Calculated properties

Formula & Symmetry & Method & Result \\
\hline
α-Tl4CrI6 & - & r2SCAN+U+rVV10 & Tl 6s electron count per atom (filled states) 1.9; centroid of the occupied Tl 6s PDOS (E_VBM = 0) -4.69 eV; Tl 6p electron count per atom (filled states) 1.0; Cr 3d electron count per atom (filled states) 4.7; centroid of the occupied Cr 3d PDOS (E_VBM = 0) -1.91 eV; I 5p electron count per atom (filled states) 5.3 \\
monoclinic CrP2O7 & C2, #5 & r2SCAN+U & Cr 3d electron count per atom (filled states) 3.9; occupied Cr 3d band centre relative to EF -3.65 eV; P 3p electron count per atom (filled states) 1.1; occupied P 3p band centre relative to EF -6.16 eV; O 2p electron count per atom (filled states) 5.0; occupied O 2p band centre relative to EF -3.74 eV \\
MgIn12Sn3 & P4/mmm & r²SCAN & Sn 5p electron count per atom (filled states) 2.3; occupied Sn 5p band centre relative to EF -3.08 eV \\
trigonal Ra2CaTe3 (radium calcium telluride) & P-3m1, #164 & r2SCAN+rVV10 & Te 5s electron count per atom (filled states) 1.9; centroid of the occupied Te 5s PDOS (E_VBM = 0) -9.48 eV; Te 5p electron count per atom (filled states) 5.4; centroid of the occupied Te 5p PDOS (E_VBM = 0) -1.12 eV \\
SrSiO3 & R-3c & r²SCAN & Si 3p electron count per atom (filled states) 0.9; centroid of the occupied Si 3p PDOS (E_VBM = 0) -3.65 eV; O 2p electron count per atom (filled states) 5.2; centroid of the occupied O 2p PDOS (E_VBM = 0) -1.94 eV \\
TmPdGa2 & Cmcm & r²SCAN & Ga 4p electron count per atom (filled states) 2.3; occupied Ga 4p band centre relative to EF -3.02 eV \\
monoclinic RbMnP2S7 & C2, #5 & r2SCAN+rVV10 & Rb 4p electron count per atom (filled states) 6.0; occupied Rb 4p band centre relative to EF -10.88 eV; Mn 3d electron count per atom (filled states) 5.3; occupied Mn 3d band centre relative to EF -3.43 eV; P 3p electron count per atom (filled states) 2.8; S 3p electron count per atom (filled states) 4.6 \\
Ca2GaSn2 & C2/m & r²SCAN & Ga 4s electron count per atom (filled states) 1.3; occupied Ga 4s band centre relative to EF -6.71 eV; Ga 4p electron count per atom (filled states) 2.4; occupied Ga 4p band centre relative to EF -3.46 eV; Sn 5s electron count per atom (filled states) 1.5; occupied Sn 5s band centre relative to EF -7.43 eV \\
orthorhombic ordered Rb2PtAs0.5P0.5 & Amm2, #38 & r2SCAN+rVV10 & As 4p electron count per atom (filled states) 4.3; occupied As 4p band centre relative to EF -2.03 eV; P 3p electron count per atom (filled states) 4.1; occupied P 3p band centre relative to EF -2.63 eV \\
Y3Pd20Ge6 & Fm-3m & r²SCAN & Y 4d electron count per atom (filled states) 1.8; occupied Y 4d band centre relative to EF -2.92 eV; Pd 4d electron count per atom (filled states) 9.3; occupied Pd 4d band centre relative to EF -3.11 eV; Ge 4s electron count per atom (filled states) 1.3; occupied Ge 4s band centre relative to EF -9.95 eV \\
CuPdOSe & P4/nmm & r²SCAN & Cu 3d electron count per atom (filled states) 9.7; occupied Cu 3d band centre relative to EF -2.03 eV; Pd 4d electron count per atom (filled states) 9.3; occupied Pd 4d band centre relative to EF -3.13 eV; O 2p electron count per atom (filled states) 4.8; occupied O 2p band centre relative to EF -4.14 eV \\
tetragonal Ba-Pd-Pt-Zn compound Ba2PdPt3Zn4 & P-4m2, #115 & r²SCAN & Ba 5p electron count per atom (filled states) 6.0; occupied Ba 5p band centre relative to EF -13.40 eV; Pd 4d electron count per atom (filled states) 9.6; occupied Pd 4d band centre relative to EF -2.90 eV; Pt 5d electron count per atom (filled states) 9.4; occupied Pt 5d band centre relative to EF -2.97 eV \\